Simulation summary

According to r²SCAN+rVV10, BaMg$_{2}$ZnSe$_{4}$ (Cmcm) has an electron effective mass m* of 0.58 mₑ.

According to HSE06, LaIrO5 (P-1) has an electron effective mass m* of 1.00 mₑ.

According to r²SCAN+rVV10, Rb2LiBiCl6 (Fm-3m) has an electron effective mass m* of 0.75 mₑ.

According to r²SCAN+U+rVV10, NiCo$_{5}$O$_{12}$ (P$\bar{1}$) has an electron effective mass m* of 4.30 mₑ.